Computed values

SrCaTeSe (space group R3m) by r2SCAN+rVV10 → B0 44 GPa
ZrSn2N4 (space group Imma) by r2SCAN+rVV10 → magnetic moment 0.00 μB/atom
NbMo6Se8 (space group P1) by DFT (PBEsol) → calculated density 7.18 g/cm³, DOS(EF) 0.43 per eV per atom
Cd(OH)Cl (space group P-3m1) by hybrid DFT (HSE06) → theoretical Eg (direct) 3.46 eV
MgZnGa2Al2Te2Se6 (space group P2) by the study of doping limits (r2SCAN+rVV10, against HSE06's band edges) → n-type pinning energy below the CBM 0.74 eV
TiMnFeCo (space group F-43m), (110) surface plane by DFT (r2SCAN) → surface energy per unit area 2.22 J m⁻²
MnSc2Mo2O12 (space group Pbcn), (010) surface by DFT (r2SCAN) (remark: perhaps lowered by a distortion) → surface energy per unit area 0.44 J m⁻²
Sc2PbB3 (space group P-3m1) by r2SCAN+rVV10 → enthalpy of formation -0.70 eV atom⁻¹
Cs3ICl2 (space group P4/mmm) by r2SCAN+rVV10 → calculated density 4.33 g/cm³, E_hull (compound itself excluded from the hull) 20 meV atom⁻¹, cohesion energy 3.21 eV atom⁻¹
Mn2Si3 (space group P-4c2) by DFT (r2SCAN) → site magnetic moment (max.) 2.46 μ_B, Js 0.37 T, modulus of the electron spin polarization P(EF) 100 %, lowest energy among non-FM spin configurations, referenced to FM 18 meV per magnetic atom
Sm6ReO12 (space group R-3) by DFT (r2SCAN) → atomic volume 14.5 Å³/atom
CaNiO3 (space group Pnma) by r2SCAN+U → calculated density 4.43 g/cm³